First-principles data

SCAN+rVV10 gives MoPd2 (Immm) (with the lattice vectors of TiPd2) an electronic density of states near the Fermi level (within about 0.2 eV) of 0.706 states/eV per atom and an avg. Fermi velocity vF of 3.612 10⁵ m/s.

HSE06 gives Cd2MgZn3Te6 (P1) (remark: doubtful: it includes the strain energy of another functional's geometry) a ΔH_mix relative to CdZn2Te3 (Cc) and CdMg2Te3 (Cc) of 4.261 meV/atom.